First-principles data

Crystal & Space group & Case & Functional & Result \\
\hline
tetragonal ordered Rb0.5K0.5BaP & No. 115 & 1 + 1 superlattice & vdW-DF-cx & hole mass (harmonic mean over directions) 1.169 m_e \\
tetragonal Ti2TaMoCu2 & No. 99 & 1 + 1 superlattice & r²SCAN+SOC & volume 14.9 Å³/atom \\